PBEsol+DMFT run on L12 Fe3Al (Pm-3m) finished: largest long-lived d-shell local moment in the paramagnetic state = 1.677 μ_B, largest instantaneous d-electron local moment = 2.268 μ_B, effective mass enhancement = 4.245
HSE06 run on Ge2Si3 (P63/mmc) finished: theoretical energy band gap = 0.0 eV
PET-MAD-S 1.6 (machine-learned potential) run on KCaP (P4/nmm) finished: lowest q = 0 optical phonon frequency ν_opt (minus sign if imaginary) = 60.34 cm^-1
r2SCAN run on Ba2TlNbO6 (I4/m) (remark: without LO-TO splitting) finished: top zone-centre optical mode = 769 cm^-1
PET-OMAD-S (machine-learned potential) run on Sc2NbB6 (P6/mmm) finished: lowest q = 0 optical phonon frequency ν_opt (minus sign if imaginary) = 260.7 cm^-1
PET-OMat-S (machine-learned potential) run on PdAu2In4 (R-3m) (remark: without LO-TO splitting) finished: top zone-centre optical mode = 171 cm^-1
r2SCAN run on Ta2CrIr (P4/mmm), -3.6% biaxial strain in the (001) plane finished: strain component in the direction normal to (001) = 4.657 %
PBEsol run on RbMg4P2As (P4/mmm) finished: electron effective mass m* = 0.36 m0
r2SCAN run on YLuF2Cl4 (C2) finished: mean separation ⟨d⟩ between lutetium and its 2 closest neighbors = 2.119 Å, mean separation ⟨d⟩ between yttrium and its 2 closest neighbors = 2.170 Å
HISS run on Hf2ZrTi3N6 (C2/m) finished: theoretical energy band gap = 0.0 eV
vdW-DF3-opt1 run on NbPtGa (F-43m) finished: heat of formation = -0.6 eV atom⁻¹
HSE06 run on TiRhCu2 (I4/mmm) finished: average DOS within approximately ±0.2 eV of the Fermi level = 0.307 states/eV per atom, ⟨vF⟩ = 5.064 10⁵ m/s